- Ba4 Cu2 O7 (#65): r2SCAN meta-GGA shear modulus 27 GPa, Young's modulus 67 GPa
- Ga3 Sb3 Ti10 (#189): r2SCAN+rVV10 shear modulus 65 GPa, Young's modulus 166 GPa
- Al16 Hf6 Ni7 (#225): r2SCAN meta-GGA shear modulus 106 GPa, Young's modulus 256 GPa
- Be2 Cu1 In1 S4 (#121): r2SCAN meta-GGA shear modulus 42 GPa, Young's modulus 109 GPa
- L12 Pt3Zn (Pm-3m): r2SCAN meta-GGA shear modulus 72 GPa, Young's modulus 196 GPa
- Ga1 Li1 Zn2 (#59): r2SCAN meta-GGA shear modulus 36 GPa, Young's modulus 89 GPa
- Ir1 Ta6 W5 (#71): r2SCAN+rVV10 shear modulus 116 GPa, Young's modulus 305 GPa
- Cu1 Pd1 Zr1 (#107): r2SCAN+rVV10 shear modulus 55 GPa, Young's modulus 149 GPa